crystal, space group, case, functional, volume [A^3/atom]
La2YNi2, "R-3, no. 148", ISPIN = 1, r²SCAN, 24.7